Calculated properties

According to ωB97X-D3(BJ), the reactant complex for gas-phase abstraction from IrH(PF₃)₄ by CH₃ to give Ir(PF₃)₄ and CH₄ (doublet state) has an Ir-H bond length (bond that breaks during the reaction) of 1.63 Å, a Mayer bond order of the Ir–H bond broken in the reaction of 0.71, a d(C–H) for the bond formed by the reaction of 2.63 Å and a MBO of the C–H bond that forms in the reaction of 0.00.